DFT results

We ran MACE-MPA-0 (machine-learned potential) on a neutral O interstitial in fcc Ir (Fm-3m) (27-atom cell, from the pure elements) and found that its defect formation enthalpy ΔH_f is 3.8 eV.
We ran DFT-PBEsol on a neutral missing C atom (site 3 of 3) in 6H-silicon carbide (#186) (48-atom cell, C-rich) and found that its defect formation enthalpy ΔH_f is 3.8 eV.